DFT results

compound & space group & case & functional & result \\
\hline
GaNa$_3$I$_4$ & I4/mmm & (100)-oriented surface, thickness t = 12.8 Å & HSE12 & VBM depth below vacuum 5.51 eV \\
hexagonal yttrium disilicide & - & Li dopant on a Si site, 12.5% Li doping & DFT-LDA & DOS near E$_F$ (about ±0.4 eV) 0.355 states/eV per atom \\
Au2SnBi & P-6m2 & (11-20) surface, 4.5 Å film & HISS & calculated band-gap energy 0.00 eV \\
CrMo$_4$Ta$_3$ & P4/mmm & (110)-oriented surface, thickness t = 6.7 Å & GGA-PBEsol & work function Φ 4.75 eV \\